Na2ThAs2 in P-3m1, neutral Na vacancy, 45-atom cell, from the pure elements
functional: HSE06 hybrid DFT
remark: doubtful: it includes the strain energy of another functional's geometry
ΔE_f: 2.00 eV

Rb2TeCl2Br4 in I4/m, (101) surface, 18.3 Å film
functional: r²SCAN+D4
CBM depth below vacuum: 3.74 eV

La2Ni3 in Cmce, #64
functional: PET-OMat-S (machine-learned potential)
E_f: -0.33 eV per atom

ScPtGaAl, (110) film, about 12 Å thick (on the ordered crystal's own axes)
functional: DFT (PBEsol)
electron work function: 3.45 eV

ordered HfS0.5Se1.5 in P2/m, #10
functional: r²SCAN+D3(BJ)
average volume per atom: 24.6 Å³/atom

Ag7Au2Cu in Pm, #6
functional: DFT (PBEsol)
remark: doubtful: the cell and its end members may not have kept one structure
mixing energy relative to Ag9Cu and Au9Cu in the P2/m structure: -28.15 meV/atom

HfO2 (hafnia) in Pmn21, #31, (100) slab, 3.4 Å thick layer
functional: HSE06 hybrid DFT
surface energy: 1.25 J/m2

LaScGa2 in Fm-3m, #225, neutral scandium on the lanthanum site, 32 atoms per supercell
functional: r2SCAN meta-GGA
DOS within ~0.4 eV of E_F: 0.565 states/eV per atom

LaCrP2O8 in P-3, #147, neutral hydrogen interstitial defect, 36 atoms per supercell
functional: WC
total spin magnetic moment of the cell: 10 μB
highest spin magnetic moment among all atomic sites: 3.611 μB

Mg2ZnSn5O8 in Pmm2, #25, magnesium-site indium (site 2 of 2), sublattice concentration 1/4
functional: MACE-MPA-0 (machine-learned potential)
remark: doubtful: it includes the strain energy of another functional's geometry
ΔE_sub: 2.65 eV

Sn4GeS4Se6 in P3m1, #156, tin-site indium (site 2 of 4), sublattice concentration 1/12
functional: SCAN+rVV10
remark: doubtful: it includes the strain energy of another functional's geometry
ΔE_sub: 0.29 eV

monoclinic nickel tungstate(010) surface, 11.2 Å thick layer
functional: HSE06 hybrid DFT
remark: not the ground state
surface energy: 0.92 J/m2

Hg7STe6 in I-4m2, #119, neutral mercury on the tellurium site (site 3 of 3), 28 atoms per supercell
functional: DFT-LDA
highest spin magnetic moment among all atomic sites: 0.000 μB

Ag4In4Te3Se5 in P1, #1
functional: DFT (PBEsol)
average volume per atom: 29.4 Å³/atom

TaNiTe2 in Pmna, #53
functional: r²SCAN+rVV10
average volume per atom: 22.7 Å³/atom

HfTaSi in P4/nmm, (100) surface, 9.5 Å film
functional: DFT (PBEsol)
DOS within ~0.2 eV of E_F: 0.800 states/eV per atom

Au14CuGe in Amm2, #38, neutral gold vacancy defect (site 4 of 7), 32-atom supercell, referenced to the pure elements
functional: r²SCAN+D3(BJ)
ΔE_f: 0.37 eV

Ti3Ru2Pt(101) surface in P4/mmm, #123, 8.8 Å thick layer
functional: r²SCAN+rVV10+SOC
surface energy: 2.83 J/m2

PbSnO3 (lead metastannate) in R-3c, #167, (11-20) slab, 5.8 Å thick layer
functional: r2SCAN meta-GGA
VBM depth below vacuum: 5.10 eV

Ti3B4 in C2/m, #12, titanium-site gold (7-fold site), sublattice concentration 1/15
functional: SG4
DOS within ~0.4 eV of E_F: 0.360 states/eV per atom

CeNiAs in P-6m2, #187, neutral cerium vacancy defect, 24 atoms per supercell
functional: r2SCAN meta-GGA
DOS within ~0.4 eV of E_F: 1.100 states/eV per atom
spin polarization near E_F: 64.89 %
total spin magnetic moment of the cell: 4.934 μB
highest spin magnetic moment among all atomic sites: 0.781 μB

Cs5CuBi2 in R-3m, #166
functional: r2SCAN meta-GGA
harmonic mean of the directional hole effective masses: 0.915 m0

thortveitite (Sc2Si2O7) in C2/m, Cr substituting for Si, 1 in 8
functional: HSE06 hybrid DFT
ΔE_sub: 3.50 eV

Zr2TiVC4(11-20) surface in R3m, #160, 7.9 Å thick layer
functional: r2SCAN meta-GGA
surface energy: 3.05 J/m2